Relaxed structures from a DFT study of CH3 adsorbed on Si-terminated PtSi(011) (axes b < a < c) precovered with 17.7 Pt per nm²

They can include metastable forms and reference structures, such as a clean host or a free molecule. Learned potentials proposed many of the starting structures, and made any amorphous part.

A slab (CH3Pt76Si48), relaxed in rev-vdW-DF2 with the first 48 atoms held:
128
Lattice="13.2958 0 0 -5.9615 11.8844 0 0 0 27.5" pbc="T T F"
Si 6.135 1.099 6
Si 12.101 1.52 6
Si 1.321 4.07 6
Si 7.286 4.491 6
Si -3.494 7.041 6
Si 2.472 7.462 6
Si 4.988 10.012 6
Si -2.342 10.433 6
Pt 3.877 0.831 6.859
Pt 8.06 2.352 6.859
Pt -0.938 3.802 6.859
Pt 3.245 5.323 6.859
Pt 7.544 6.773 6.859
Pt -1.569 8.294 6.859
Pt 2.729 9.744 6.859
Pt 6.912 11.265 6.859
Pt 10.164 0.376 7.21
Pt 1.167 1.826 7.21
Pt 5.35 3.347 7.21
Pt 9.648 4.797 7.21
Pt 0.535 6.318 7.21
Pt 4.834 7.768 7.21
Pt -4.279 9.289 7.21
Pt 0.019 10.739 7.21
Si 7.906 0.108 8.069
Si 10.422 2.658 8.069
Si 3.091 3.079 8.069
Si 5.607 5.629 8.069
Si -1.723 6.051 8.069
Si 0.793 8.601 8.069
Si 6.758 9.022 8.069
Si -4.021 11.572 8.069
Si 4.608 0.151 9.099
Si 7.124 2.701 9.099
Si -0.206 3.122 9.099
Si 2.31 5.672 9.099
Si 8.275 6.093 9.099
Si -2.505 8.643 9.099
Si 3.461 9.065 9.099
Si 5.977 11.615 9.099
Pt 0.567 0.984 9.958
Pt 4.866 2.433 9.958
Pt 9.049 3.955 9.958
Pt 0.051 5.405 9.958
Pt 4.234 6.926 9.958
Pt 8.533 8.376 9.958
Pt -0.58 9.897 9.958
Pt 3.719 11.347 9.958
Pt 11.153 1.954 10.248
Pt 2.165 3.431 10.236
Pt 1.523 7.895 10.246
Pt 5.832 9.371 10.234
Pt 6.941 0.459 10.255
Pt 6.345 4.946 10.301
Pt -2.687 6.403 10.257
Pt -3.288 10.885 10.306
Si 8.879 1.695 11.122
Si -1.944 4.265 11.084
Si -0.75 7.637 11.129
Si 1.722 10.205 11.084
Si 2.914 1.277 11.18
Si 4.118 4.62 11.208
Si 6.59 7.218 11.188
Si 7.778 10.566 11.207
Si 0.802 4.658 12.211
Si 4.46 10.604 12.212
Si -0.42 1.254 12.302
Si 5.495 1.67 12.257
Si 8.023 4.265 12.276
Si 3.242 7.19 12.298
Si 9.174 7.612 12.262
Si -1.614 10.201 12.278
Pt 1.562 2.468 12.807
Pt 5.219 8.408 12.801
Pt 10.458 1.053 12.912
Pt 0.835 6.989 12.911
Pt 10.044 5.436 12.989
Pt 0.413 11.378 12.982
Pt -1.18 3.487 13.149
Pt 5.684 3.939 13.136
Pt -3.956 9.88 13.148
Pt 7.814 2.008 13.245
Pt 2.485 9.431 13.151
Pt 3.598 0.482 13.344
Pt 3.084 5.031 13.271
Pt -1.81 7.946 13.256
Pt 6.728 10.98 13.258
Pt 7.277 6.432 13.361
Si 9.809 3.259 14.197
Si 0.172 9.21 14.194
Si -0.962 5.782 14.273
Si 2.693 11.746 14.282
Si 4.34 2.435 14.669
Si 8.024 8.388 14.679
Pt 0.065 1.524 14.903
Si 5.385 5.711 14.86
Pt 3.718 7.474 14.915
Si -4.223 11.636 14.894
Pt 5.884 9.268 15.346
Pt 2.268 3.32 15.378
Pt 1.548 5.91 15.422
Pt 5.206 11.858 15.418
Pt 6.406 1.897 15.705
Pt -3.196 7.817 15.813
Pt -0.276 4.109 15.875
Pt 10.511 5.169 15.927
Pt 3.365 10.07 15.865
Pt 0.872 11.128 15.929
Pt 4.394 0.171 16.091
Pt 10.997 2.471 16.076
Pt 8.084 6.095 16.119
Pt 1.358 8.418 16.067
Pt 8.544 3.45 16.189
Pt -1.086 9.402 16.192
Pt 8.882 0.845 16.418
Pt -0.735 6.778 16.396
Pt 6.179 4.366 16.645
Pt 3.723 5.242 16.633
Pt 7.39 11.191 16.618
Pt -3.44 10.309 16.706
Pt 5.698 7.039 16.85
Pt 2.015 1.113 16.875
Pt 7.837 8.616 17.067
Pt 4.144 2.683 17.239
H 5.034 0.939 19.013
C 5.084 2.034 18.95
H 6.128 2.369 19.005
H 4.479 2.502 19.745

A slab (CH3Pt76Si48), relaxed in rev-vdW-DF2 with the first 48 atoms held:
128
Lattice="13.2958 0 0 -5.9615 11.8844 0 0 0 27.5" pbc="T T F"
Si 6.135 1.099 6
Si 12.101 1.52 6
Si 1.321 4.07 6
Si 7.286 4.491 6
Si -3.494 7.041 6
Si 2.472 7.462 6
Si 4.988 10.012 6
Si -2.342 10.433 6
Pt 3.877 0.831 6.859
Pt 8.06 2.352 6.859
Pt -0.938 3.802 6.859
Pt 3.245 5.323 6.859
Pt 7.544 6.773 6.859
Pt -1.569 8.294 6.859
Pt 2.729 9.744 6.859
Pt 6.912 11.265 6.859
Pt 10.164 0.376 7.21
Pt 1.167 1.826 7.21
Pt 5.35 3.347 7.21
Pt 9.648 4.797 7.21
Pt 0.535 6.318 7.21
Pt 4.834 7.768 7.21
Pt -4.279 9.289 7.21
Pt 0.019 10.739 7.21
Si 7.906 0.108 8.069
Si 10.422 2.658 8.069
Si 3.091 3.079 8.069
Si 5.607 5.629 8.069
Si -1.723 6.051 8.069
Si 0.793 8.601 8.069
Si 6.758 9.022 8.069
Si -4.021 11.572 8.069
Si 4.608 0.151 9.099
Si 7.124 2.701 9.099
Si -0.206 3.122 9.099
Si 2.31 5.672 9.099
Si 8.275 6.093 9.099
Si -2.505 8.643 9.099
Si 3.461 9.065 9.099
Si 5.977 11.615 9.099
Pt 0.567 0.984 9.958
Pt 4.866 2.433 9.958
Pt 9.049 3.955 9.958
Pt 0.051 5.405 9.958
Pt 4.234 6.926 9.958
Pt 8.533 8.376 9.958
Pt -0.58 9.897 9.958
Pt 3.719 11.347 9.958
Pt 2.162 3.434 10.229
Pt 1.524 7.894 10.243
Pt 5.833 9.37 10.24
Pt 6.946 0.463 10.259
Pt 11.147 1.948 10.251
Pt 6.346 4.947 10.309
Pt -2.689 6.401 10.254
Pt -3.29 10.884 10.286
Si 8.878 1.7 11.144
Si -1.95 4.26 11.08
Si -0.75 7.633 11.119
Si 1.726 10.206 11.077
Si 2.93 1.275 11.153
Si 4.11 4.633 11.199
Si 6.589 7.215 11.203
Si 7.778 10.569 11.213
Si 5.552 1.698 12.241
Si 0.783 4.648 12.214
Si 4.459 10.602 12.218
Si -0.449 1.212 12.314
Si 8.015 4.281 12.289
Si 3.235 7.181 12.3
Si 9.169 7.619 12.267
Si -1.578 10.194 12.262
Pt 1.532 2.432 12.77
Pt 5.204 8.409 12.809
Pt 10.457 1.038 12.931
Pt 0.827 6.993 12.898
Pt 10.034 5.447 12.988
Pt 0.427 11.391 12.992
Pt -1.198 3.484 13.143
Pt 5.681 3.968 13.132
Pt 2.472 9.43 13.145
Pt -3.913 9.908 13.096
Pt 3.041 5.01 13.25
Pt -1.812 7.941 13.243
Pt 3.67 0.51 13.307
Pt 7.821 2.021 13.274
Pt 6.743 10.928 13.302
Pt 7.271 6.466 13.396
Si 9.797 3.271 14.229
Si 0.162 9.206 14.201
Si -0.987 5.773 14.271
Si 2.698 11.722 14.281
Si 4.349 2.491 14.643
Si 7.99 8.502 14.631
Si -4.135 11.797 14.754
Pt 0.006 1.425 14.889
Si 5.389 5.693 14.904
Pt 3.649 7.415 14.889
Pt 2.16 3.278 15.3
Pt 1.459 5.869 15.394
Pt 5.821 9.198 15.36
Pt 5.187 11.775 15.456
Pt -3.293 7.744 15.72
Pt 6.368 1.804 15.822
Pt -0.361 4.051 15.861
Pt 10.437 5.101 15.938
Pt 3.298 10 15.867
Pt 0.794 11.052 15.926
Pt 4.311 0.103 16.086
Pt 10.939 2.396 16.093
Pt 1.267 8.363 16.088
Pt -1.214 9.353 16.139
Pt 8.477 3.383 16.21
Pt 8.007 6.028 16.164
Pt 8.835 0.763 16.419
Pt -0.829 6.731 16.403
Pt -3.646 10.284 16.483
Pt 3.645 5.194 16.596
Pt 6.105 4.295 16.692
Pt 1.914 1.059 16.871
Pt 5.607 6.988 16.888
Pt 4.083 2.609 17.028
Pt 7.757 8.533 17.046
Pt 7.187 11.184 17.015
C 7.084 11.168 19.053
H 6.181 10.599 19.313
H 12.954 0.336 19.358
H -5.318 10.712 19.497

A slab (CH3Pt76Si48), relaxed in rev-vdW-DF2 with the first 48 atoms held:
128
Lattice="13.2958 0 0 -5.9615 11.8844 0 0 0 27.5" pbc="T T F"
Si 6.135 1.099 6
Si 12.101 1.52 6
Si 1.321 4.07 6
Si 7.286 4.491 6
Si -3.494 7.041 6
Si 2.472 7.462 6
Si 4.988 10.012 6
Si -2.342 10.433 6
Pt 3.877 0.831 6.859
Pt 8.06 2.352 6.859
Pt -0.938 3.802 6.859
Pt 3.245 5.323 6.859
Pt 7.544 6.773 6.859
Pt -1.569 8.294 6.859
Pt 2.729 9.744 6.859
Pt 6.912 11.265 6.859
Pt 10.164 0.376 7.21
Pt 1.167 1.826 7.21
Pt 5.35 3.347 7.21
Pt 9.648 4.797 7.21
Pt 0.535 6.318 7.21
Pt 4.834 7.768 7.21
Pt -4.279 9.289 7.21
Pt 0.019 10.739 7.21
Si 7.906 0.108 8.069
Si 10.422 2.658 8.069
Si 3.091 3.079 8.069
Si 5.607 5.629 8.069
Si -1.723 6.051 8.069
Si 0.793 8.601 8.069
Si 6.758 9.022 8.069
Si -4.021 11.572 8.069
Si 4.608 0.151 9.099
Si 7.124 2.701 9.099
Si -0.206 3.122 9.099
Si 2.31 5.672 9.099
Si 8.275 6.093 9.099
Si -2.505 8.643 9.099
Si 3.461 9.065 9.099
Si 5.977 11.615 9.099
Pt 0.567 0.984 9.958
Pt 4.866 2.433 9.958
Pt 9.049 3.955 9.958
Pt 0.051 5.405 9.958
Pt 4.234 6.926 9.958
Pt 8.533 8.376 9.958
Pt -0.58 9.897 9.958
Pt 3.719 11.347 9.958
Pt 11.149 1.951 10.246
Pt 2.164 3.426 10.234
Pt 1.521 7.894 10.248
Pt 5.831 9.368 10.23
Pt 6.941 0.462 10.257
Pt 6.345 4.946 10.31
Pt -2.687 6.405 10.256
Pt -3.28 10.892 10.302
Si 8.878 1.696 11.13
Si -1.947 4.263 11.08
Si -0.754 7.64 11.129
Si 1.72 10.207 11.079
Si 2.925 1.276 11.193
Si 4.114 4.623 11.203
Si 6.595 7.215 11.193
Si 7.781 10.57 11.187
Si 0.79 4.657 12.208
Si 4.461 10.595 12.206
Si -0.423 1.246 12.297
Si 5.508 1.678 12.264
Si 8.013 4.267 12.282
Si 3.236 7.183 12.299
Si 9.17 7.618 12.266
Si -1.611 10.217 12.278
Pt 1.553 2.463 12.802
Pt 5.221 8.396 12.794
Pt 10.455 1.044 12.915
Pt 0.817 6.992 12.915
Pt 10.046 5.436 12.983
Pt 0.415 11.384 12.989
Pt -1.185 3.472 13.14
Pt 2.481 9.424 13.142
Pt -3.944 9.901 13.126
Pt 5.678 3.948 13.152
Pt 6.727 10.969 13.233
Pt 7.817 2.007 13.257
Pt 3.053 5.021 13.25
Pt -1.819 7.96 13.254
Pt 3.617 0.5 13.372
Pt 7.286 6.431 13.373
Si 9.795 3.267 14.195
Si 0.173 9.207 14.195
Si -0.986 5.789 14.261
Si 2.701 11.717 14.269
Si 4.383 2.451 14.684
Si 8.087 8.392 14.675
Pt 0.072 1.481 14.906
Si 5.436 5.685 14.918
Pt 3.725 7.439 14.883
Si -4.188 11.611 14.909
Pt 2.224 3.297 15.347
Pt 5.97 9.218 15.296
Pt 1.544 5.888 15.415
Pt 5.225 11.811 15.416
Pt 6.438 1.844 15.823
Pt -0.303 4.103 15.831
Pt 10.499 5.155 15.936
Pt -3.242 7.806 15.877
Pt 3.398 10.022 15.852
Pt 0.891 11.083 15.932
Pt 10.996 2.44 16.042
Pt 4.421 0.127 16.144
Pt 1.364 8.387 16.057
Pt 8.55 3.429 16.21
Pt 8.068 6.071 16.153
Pt -1.083 9.371 16.201
Pt 8.904 0.804 16.398
Pt -0.753 6.765 16.392
Pt 3.729 5.228 16.609
Pt 7.414 11.146 16.6
Pt 6.19 4.332 16.725
Pt -3.425 10.287 16.743
Pt 2.034 1.083 16.872
Pt 5.686 7.044 16.858
Pt 4.173 2.651 17.07
Pt 7.855 8.587 17.294
C 6.624 8.947 18.914
H 5.724 8.304 18.956
H 6.3 9.996 18.964
H 7.288 8.692 19.756

A slab (CH3Pt76Si48), relaxed in rev-vdW-DF2 with the first 48 atoms held:
128
Lattice="13.2958 0 0 -5.9615 11.8844 0 0 0 27.5" pbc="T T F"
Si 6.135 1.099 6
Si 12.101 1.52 6
Si 1.321 4.07 6
Si 7.286 4.491 6
Si -3.494 7.041 6
Si 2.472 7.462 6
Si 4.988 10.012 6
Si -2.342 10.433 6
Pt 3.877 0.831 6.859
Pt 8.06 2.352 6.859
Pt -0.938 3.802 6.859
Pt 3.245 5.323 6.859
Pt 7.544 6.773 6.859
Pt -1.569 8.294 6.859
Pt 2.729 9.744 6.859
Pt 6.912 11.265 6.859
Pt 10.164 0.376 7.21
Pt 1.167 1.826 7.21
Pt 5.35 3.347 7.21
Pt 9.648 4.797 7.21
Pt 0.535 6.318 7.21
Pt 4.834 7.768 7.21
Pt -4.279 9.289 7.21
Pt 0.019 10.739 7.21
Si 7.906 0.108 8.069
Si 10.422 2.658 8.069
Si 3.091 3.079 8.069
Si 5.607 5.629 8.069
Si -1.723 6.051 8.069
Si 0.793 8.601 8.069
Si 6.758 9.022 8.069
Si -4.021 11.572 8.069
Si 4.608 0.151 9.099
Si 7.124 2.701 9.099
Si -0.206 3.122 9.099
Si 2.31 5.672 9.099
Si 8.275 6.093 9.099
Si -2.505 8.643 9.099
Si 3.461 9.065 9.099
Si 5.977 11.615 9.099
Pt 0.567 0.984 9.958
Pt 4.866 2.433 9.958
Pt 9.049 3.955 9.958
Pt 0.051 5.405 9.958
Pt 4.234 6.926 9.958
Pt 8.533 8.376 9.958
Pt -0.58 9.897 9.958
Pt 3.719 11.347 9.958
Pt 11.149 1.952 10.248
Pt 2.163 3.425 10.23
Pt 1.52 7.894 10.246
Pt 5.831 9.369 10.233
Pt 6.942 0.463 10.256
Pt 6.348 4.949 10.302
Pt -2.687 6.404 10.258
Pt -3.283 10.888 10.309
Si 8.873 1.699 11.13
Si -1.947 4.265 11.08
Si -0.752 7.639 11.131
Si 1.721 10.205 11.08
Si 2.929 1.272 11.193
Si 4.113 4.629 11.185
Si 6.593 7.217 11.192
Si 7.782 10.565 11.202
Si 0.795 4.652 12.206
Si 4.458 10.599 12.209
Si -0.434 1.238 12.298
Si 5.505 1.675 12.265
Si 8.02 4.274 12.278
Si 3.241 7.186 12.296
Si 9.175 7.62 12.264
Si -1.615 10.209 12.283
Pt 1.551 2.45 12.792
Pt 5.218 8.402 12.8
Pt 10.445 1.052 12.911
Pt 0.826 6.987 12.912
Pt 10.045 5.441 12.989
Pt 0.418 11.378 12.984
Pt -1.185 3.484 13.142
Pt 5.686 3.959 13.123
Pt 2.483 9.416 13.141
Pt 3.06 5.022 13.233
Pt -3.949 9.89 13.151
Pt 7.81 2.018 13.257
Pt -1.812 7.95 13.26
Pt 6.721 10.959 13.25
Pt 3.62 0.49 13.374
Pt 7.284 6.441 13.372
Si 9.805 3.264 14.196
Si 0.167 9.208 14.197
Si -0.965 5.775 14.273
Si 2.682 11.73 14.264
Si 4.419 2.453 14.671
Si 8.048 8.394 14.683
Pt 0.053 1.493 14.882
Si 5.439 5.667 14.908
Pt 3.734 7.42 14.904
Si -4.192 11.627 14.917
Pt 2.299 3.271 15.293
Pt 5.887 9.235 15.343
Pt 1.551 5.864 15.408
Pt 5.204 11.826 15.407
Pt -3.195 7.782 15.818
Pt 3.359 10.039 15.835
Pt 6.381 1.86 15.876
Pt -0.274 4.073 15.855
Pt 10.516 5.136 15.932
Pt 0.866 11.092 15.936
Pt 1.363 8.376 16.044
Pt 10.989 2.439 16.06
Pt 8.084 6.065 16.143
Pt 4.397 0.124 16.156
Pt 8.541 3.424 16.198
Pt -1.083 9.366 16.208
Pt 8.871 0.819 16.396
Pt -0.729 6.741 16.404
Pt 3.742 5.201 16.596
Pt 7.391 11.167 16.605
Pt 6.198 4.341 16.743
Pt -3.443 10.269 16.724
Pt 2.015 1.097 16.856
Pt 5.696 7.023 16.871
Pt 7.835 8.59 17.069
Pt 4.183 2.642 17.291
H 2.045 2.374 18.946
C 2.952 3.009 18.908
H 2.638 4.061 18.962
H 3.612 2.746 19.751
